[ωB97M-V/SMD//B3LYP-D4] first transition state in the aqueous cleavage of the Si-H bond of Si(SiH3)F2-H (a cluster model of silicon) by HF with H3O⁺, 3 further explicit waters, etchant at 1 mol/L, its parts already together, associative path; at this point: Si-F forms and H transfer: Wiberg bond order (WBO) of the silicon–hydrogen bond to the leaving group = 0.88, intrinsic atomic orbital partial charge on the central silicon atom = 1.32 e, IAO charge q(H) of the leaving atom = -0.19 e, forming-bond Si–F Wiberg index = 0.17
[ωB97M-V/SMD//B3LYP-D4] first transition state in the aqueous cleavage of the Si-H bond of Si(OSiH3)2(SiH3)-H (a cluster model of silicon's native oxide) by HF2⁻, 3 further explicit waters, etchant at 1 mol/L, associative path; at this point: Si-F forms and H transfer: Wiberg bond order (WBO) of the silicon–hydrogen bond to the leaving group = 0.88, intrinsic atomic orbital partial charge on the central silicon atom = 1.19 e, IAO charge q(H) of the leaving atom = -0.18 e, forming-bond Si–F Wiberg index = 0.23
[ωB97M-V/SMD//B3LYP-D4] intermediate in the aqueous cleavage of the Si-H bond of Si(SiH3)F2-H (a cluster model of silicon) by water (helped by H3PO4), 3 further explicit waters, etchant at 1 mol/L, associative path; at this point: adduct: Wiberg bond order (WBO) of the silicon–hydrogen bond to the leaving group = 0.86, intrinsic atomic orbital partial charge on the central silicon atom = 1.31 e, IAO charge q(H) of the leaving atom = -0.21 e, Si-O Wiberg bond order (new bond) = 0.65
[ωB97M-V/SMD//B3LYP-D4] second transition state in the aqueous oxidation of the Si-H bond of Si(GeH3)3-H (a cluster model of SiGe) by H2O2 with NH3, 3 further explicit waters, etchant at 1 mol/L, its parts already together, multistep oxidation; at this point: H-O forms, Si-H breaks, O-O breaks and H transfer (remark: probably too high, as this functional overestimates saddles with a long O-O bond): Wiberg bond order (WBO) of the silicon–hydrogen bond to the leaving group = 0.59, intrinsic atomic orbital partial charge on the central silicon atom = 0.51 e, IAO charge q(H) of the leaving atom = -0.08 e